DFT results

formula & symmetry & case & method & remark & result \\
\hline
OH-terminated m-ZrO2(-111) (4.5 bridging OH nm⁻²) & - & C atom (in C7H11HfN; bonded to 3 H and N; one of 2 alike) of the adsorbed product of the step O-H* + O-Hf(C5H5)(NMe2)2* → (O)2Hf(C5H5)(NMe2)* + HNMe2 (earlier: HfCp(NMe2)3 binds at O-H and loses NMe2 as HNMe2), surface coverage 0.75 nm⁻² & HSE06 ΔSCF on r2SCAN+rVV10 geometries & not checked against measurements; the product may have lower forms & core-level C 1s binding-energy shift (relative to C bonded to 3 H and N in gaseous HfCp(NMe2)3) -0.52 eV \\
bare alpha-Al2O3 (0001) & - & C atom (bonded to H and 2 C, and to Al of the surface) of intact adsorbed pyrrole, surface coverage 0.73 nm⁻² & PBEsol ΔSCF on r2SCAN+rVV10 geometries & not checked against measurements & core-level C 1s binding-energy shift (relative to C bonded to H and 2 C in gaseous pyrrole) 0.37 eV \\
dried amorphous SiO2, with strained, exposed Si and 1.4 free OH per nm² & - & C atom (bonded to 2 H and 2 C; C-C 1.52 to 1.54 Å) of intact adsorbed BuPO3H2, coverage 0.69 per nm² & PBEsol ΔSCF on r2SCAN+rVV10 geometries & not checked against measurements; one small patch, and a learned potential made the glass; the surface is metastable, as it has a lower form; at best metastable, as a reacted form is lower & core-level C 1s binding-energy shift (relative to C bonded to 2 H and 2 C in gaseous BuPO3H2, 1.52 and 1.53 Å from its heavy neighbours) 0.51 eV \\
clean (10-10) surface of AlN & - & C atom (bonded to 2 H and C, and to N of the surface) of intact adsorbed C2H4, surface coverage 1.08 nm⁻² & r2SCAN ΔSCF on r2SCAN+rVV10 geometries & not checked against measurements & core-level C 1s binding-energy shift (relative to C bonded to 2 H and C in gaseous C2H4) -0.78 eV; initial-state part of the C 1s shift (relative to C bonded to 2 H and C in gaseous C2H4) 0.93 eV; final-state (screening) part of the C 1s shift (relative to C bonded to 2 H and C in gaseous C2H4) -1.71 eV \\
hydroxyl-covered monoclinic HfO2(-111) with OH densities of 2.3 nm⁻² (terminal) and 2.3 nm⁻² (bridging) & - & C atom (bonded to 3 H and N; one of 6 alike) of intact adsorbed HfCp(NMe2)3, surface coverage 0.76 nm⁻² & HSE06 ΔSCF on r2SCAN+rVV10 geometries & not checked against measurements & core-level C 1s binding-energy shift (relative to C bonded to 3 H and N in gaseous HfCp(NMe2)3) -0.06 eV \\
Ir(111) (clean surface) & - & C atom (bonded to H and 2 C; one of 4 alike) of intact adsorbed MgCp2, surface coverage 0.98 nm⁻² & RPBE ΔSCF on r2SCAN+rVV10 geometries & not checked against measurements; partly dissociated, with a bond stretched by over 18% & core-level C 1s binding-energy shift (relative to C bonded to H, 2 C and Mg in gaseous MgCp2, after adding the adsorbate-free surface's work function) -0.73 eV \\
4H-carborundum & P63mc, no. 186 & carbon vacancy adjacent to substitutional boron on the carbon site (VC–BC), 4H polytype, charge -1, on the C site with 4 Si at 1.89 Å, atom: C with 4 Si at 1.85 to 1.89 Å, 3.1 Å from the defect & r2SCAN ΔSCF & such values missed their lab check & core-level C 1s binding-energy shift (relative to the same site in the perfect crystal) -0.68 eV; core-level C 1s binding-energy shift (relative to the mean over C's sites in the perfect crystal) -0.70 eV; initial-state part of the C 1s shift (relative to the same site in the perfect crystal) -0.60 eV; final-state (screening) part of the C 1s shift (relative to the same site in the perfect crystal) -0.08 eV \\
bare Pnma-NiSi(010) (shortest cell edge along b) & - & C atom (in C2H6Al; bonded to 3 H and Al) of reacted AlMe3 (split into C2H6Al (on Ni and Si) and CH3 (on Si)), surface coverage 0.89 nm⁻² & r2SCAN ΔSCF on r2SCAN+rVV10 geometries & not checked against measurements; the thin slab distorts; the surface is metastable, as it has a lower form; other products may be lower & core-level C 1s binding-energy shift (relative to C bonded to 3 H and Al in gaseous AlMe3, after adding the adsorbate-free surface's work function) -1.48 eV; initial-state part of the C 1s shift (relative to C bonded to 3 H and Al in gaseous AlMe3, after adding the adsorbate-free surface's work function) 0.41 eV; final-state (screening) part of the C 1s shift (relative to C bonded to 3 H and Al in gaseous AlMe3, after adding the adsorbate-free surface's work function) -1.89 eV \\
bare CoSi2(111), ending in a Si-Co-Si trilayer & - & C atom (bonded to 3 H and Si; one of 3 alike) of intact adsorbed SiMe3(NMe2), coverage 0.91 per nm² & r2SCAN ΔSCF on r2SCAN+rVV10 geometries & not checked against measurements; the hole is probably overscreened in this small cell & core-level C 1s binding-energy shift (relative to C bonded to 3 H and Si in gaseous SiMe3(NMe2), after adding the adsorbate-free surface's work function) -0.09 eV; final-state (screening) part of the C 1s shift (relative to C bonded to 3 H and Si in gaseous SiMe3(NMe2), after adding the adsorbate-free surface's work function) -1.66 eV \\
bare TiSi2 (001) substrate (C54 phase) & - & C atom (in C8H24N4Ta; bonded to 3 H and N, and to Ti of the surface) of reacted Ta(NMe2)5 (split into C8H24N4Ta (on Si and Ti) and C2H6N (on Ti)), surface coverage 0.64 nm⁻² & r2SCAN ΔSCF on r2SCAN+rVV10 geometries & not checked against measurements; the thin slab distorts; the surface is metastable, as it has a lower form; other products may be lower & core-level C 1s binding-energy shift (relative to C bonded to 3 H and N in gaseous Ta(NMe2)5, after adding the adsorbate-free surface's work function) -0.88 eV; initial-state part of the C 1s shift (relative to C bonded to 3 H and N in gaseous Ta(NMe2)5, after adding the adsorbate-free surface's work function) 1.55 eV; final-state (screening) part of the C 1s shift (relative to C bonded to 3 H and N in gaseous Ta(NMe2)5, after adding the adsorbate-free surface's work function) -2.43 eV \\
Si3N4 (amorphous, 4.3 NH2 + 4.3 NH per nm²) & - & C atom (bonded to 3 H and Ga; one of 3 alike) of intact adsorbed GaMe3, surface coverage 0.86 nm⁻² & HSE06 ΔSCF on r2SCAN+rVV10 geometries & not checked against measurements; one small patch, and a learned potential made the glass; the surface is metastable, as it has a lower form & core-level C 1s binding-energy shift (relative to C bonded to 3 H and Ga in gaseous GaMe3) -2.29 eV \\
bare Si(100), with buckled dimers (p(2×2)) & - & C atom (bonded to 3 H and Si; one of 3 alike) of intact adsorbed SiMe3(OH), coverage 0.85 per nm² & r2SCAN ΔSCF on r2SCAN+rVV10 geometries & not checked against measurements; at best metastable, as a reacted form is lower & core-level C 1s binding-energy shift (relative to C bonded to 3 H and Si in gaseous SiMe3(OH)) -0.10 eV; initial-state part of the C 1s shift (relative to C bonded to 3 H and Si in gaseous SiMe3(OH)) 1.42 eV; final-state (screening) part of the C 1s shift (relative to C bonded to 3 H and Si in gaseous SiMe3(OH)) -1.52 eV \\
clean (110) surface of RuAl & - & C atom (bonded to 3 H and O) of intact adsorbed MeOH, surface coverage 1.00 nm⁻² & PBEsol ΔSCF on r2SCAN+rVV10 geometries & not checked against measurements & core-level C 1s binding-energy shift (relative to C bonded to 3 H and O in gaseous MeOH, after adding the adsorbate-free surface's work function) -1.24 eV \\
bare a-InGaZnO4 surface & - & C atom (in CH3; bonded to 3 H, and to In of the surface) of reacted AlMe3 (split into C2H6Al (on O and Zn) and CH3 (on In)), surface coverage 0.86 nm⁻² & PBEsol ΔSCF on r2SCAN+rVV10 geometries & not checked against measurements; one small patch, and a learned potential made the glass; other products may be lower & core-level C 1s binding-energy shift (relative to C bonded to 3 H and Al in gaseous AlMe3) 0.00 eV \\
bare Co(0001) & - & C atom (bonded to O and 2 C, and to Co of the surface; one of 2 alike) of intact adsorbed acetylacetone (enol), coverage 1.19 per nm² & r2SCAN ΔSCF on r2SCAN+rVV10 geometries & not checked against measurements & core-level C 1s binding-energy shift (relative to C bonded to O and 2 C in gaseous Hacac, 1.31, 1.38 and 1.49 Å from its heavy neighbours, after adding the adsorbate-free surface's work function) -2.52 eV; initial-state part of the C 1s shift (relative to C bonded to O and 2 C in gaseous Hacac, 1.31, 1.38 and 1.49 Å from its heavy neighbours, after adding the adsorbate-free surface's work function) 1.01 eV; final-state (screening) part of the C 1s shift (relative to C bonded to O and 2 C in gaseous Hacac, 1.31, 1.38 and 1.49 Å from its heavy neighbours, after adding the adsorbate-free surface's work function) -3.53 eV \\
Cu(111) (clean surface) & - & C atom (bonded to H and 2 C; one of 5 alike) of intact adsorbed PhSH, surface coverage 1.14 nm⁻² & PBEsol ΔSCF on r2SCAN+rVV10 geometries & not checked against measurements & core-level C 1s binding-energy shift (relative to C bonded to H and 2 C in gaseous PhSH, 1.39 and 1.39 Å from its heavy neighbours, after adding the adsorbate-free surface's work function) -0.98 eV \\
Ru(0001) (clean surface) & - & C atom (in CH3In; bonded to 3 H and In) of reacted InMe3 (split into CH3In (on Ru) and 2 × CH3 (on Ru)), surface coverage 0.99 nm⁻² & r2SCAN ΔSCF on r2SCAN+rVV10 geometries & not checked against measurements; other products may be lower; the hole is probably overscreened in this small cell; a charge-transfer final state, so the main line may lie higher & core-level C 1s binding-energy shift (relative to C bonded to 3 H and In in gaseous InMe3, after adding the adsorbate-free surface's work function) -0.60 eV; final-state (screening) part of the C 1s shift (relative to C bonded to 3 H and In in gaseous InMe3, after adding the adsorbate-free surface's work function) -2.02 eV \\
clean (100) surface of MgO & - & C atom (bonded to 3 H and Si; one of 3 alike) of intact adsorbed SiMe3Cl, surface coverage 0.71 nm⁻² & PBEsol ΔSCF on r2SCAN+rVV10 geometries & not checked against measurements; at best metastable, as a reacted form is lower & core-level C 1s binding-energy shift (relative to C bonded to 3 H and Si in gaseous SiMe3Cl) -0.80 eV \\
Mo(110) (clean surface) & - & C atom (in CO; bonded to O, and to 3 Mo of the surface) of the adsorbed product of the step Ru(dmbd)(CO)3 → Ru(dmbd)(CO)2* + CO* (dmbd = 2,3-dimethylbutadiene), surface coverage 0.89 nm⁻² & RPBE ΔSCF on r2SCAN+rVV10 geometries & not checked against measurements; the product may have lower forms & core-level C 1s binding-energy shift (relative to C bonded to O and Ru in gaseous Ru(dmbd)(CO)3, after adding the adsorbate-free surface's work function) -3.76 eV \\
hydroxylated (001) surface of anatase TiO2 with 4.7 terminal OH groups per nm² & - & C atom (in C9H21O6Ti; bonded to 3 H and C; one of 6 alike) of the adsorbed product of the step O-Ti(OiPr)3* + O3 → O-Ti(OiPr)2(OCMe2-OOOH)* (earlier: Ti(OiPr)4 binds at O-H and loses OiPr as iPrOH), surface coverage 0.78 nm⁻² & HSE06 ΔSCF on r2SCAN+rVV10 geometries & not checked against measurements; the real surface's full reconstruction is left out; the product may have lower forms & core-level C 1s binding-energy shift (relative to C bonded to 3 H and C in gaseous Ti(OiPr)4) -0.30 eV \\
bare Rh(111) & - & C atom (bonded to 3 H and N; one of 2 alike) of intact adsorbed HNMe2, coverage 1.01 per nm² & r2SCAN ΔSCF on r2SCAN+rVV10 geometries & not checked against measurements & core-level C 1s binding-energy shift (relative to C bonded to 3 H and N in gaseous HNMe2, after adding the adsorbate-free surface's work function) -0.68 eV; initial-state part of the C 1s shift (relative to C bonded to 3 H and N in gaseous HNMe2, after adding the adsorbate-free surface's work function) 1.83 eV; final-state (screening) part of the C 1s shift (relative to C bonded to 3 H and N in gaseous HNMe2, after adding the adsorbate-free surface's work function) -2.51 eV \\
TiN(111) with a complete O monolayer at the would-be N positions and 1/3 ML of H bound to O & - & C atom (bonded to 3 H and C; one of 3 alike) of intact adsorbed GaEt3, surface coverage 1.08 nm⁻² & RPBE ΔSCF on r2SCAN+rVV10 geometries & not checked against measurements; an idealized termination; the hole is probably overscreened in this small cell & core-level C 1s binding-energy shift (relative to C bonded to 3 H and C in gaseous GaEt3, after adding the adsorbate-free surface's work function) -1.87 eV \\